Calculations on LiGaAl2O2N2 (space group Pmc21) with hybrid DFT (HSE06) yield a crystallographic density Dx of 3.77 g/cc.